Simulation summary

[HSE06 hybrid DFT] SnTi12Zr4Ba15O48 in Cm, monoclinic, ISPIN = 1: formation energy = -3.2 eV per atom
[HSEsol] In31BiSe32S16 in Cm, monoclinic: formation energy = -0.6 eV per atom
[r2SCAN meta-GGA] Ba3SbBO3 in P63/mmc, hexagonal: formation energy = -2.5 eV per atom
[r2SCAN meta-GGA] CdBeGe2Sb4 in I-4, tetragonal: formation energy = 0.0 eV per atom
[r2SCAN+U] thortveitite-type V2Mn2O7: formation energy = -2.3 eV per atom
[r2SCAN meta-GGA] Mg2BaN2 in P-3m1, trigonal: formation energy = -0.7 eV per atom
[r2SCAN+rVV10] AlGaAsP in R3m, rhombohedral: formation energy = -0.6 eV per atom
[r2SCAN meta-GGA] K2Cu5Te5 in Cmcm: formation energy = -0.4 eV per atom
[r2SCAN meta-GGA] AlCo2Fe2 in R-3m, rhombohedral: formation energy = -0.3 eV per atom
[r2SCAN meta-GGA] Hf2CuAl3 in R-3m: formation energy = -0.5 eV per atom
[r2SCAN meta-GGA] CdPd2ScY4 in I4/mcm, tetragonal: formation energy = -0.6 eV per atom
[r2SCAN meta-GGA] Zn5Sr2Si3 in P4mm, tetragonal: formation energy = -0.4 eV per atom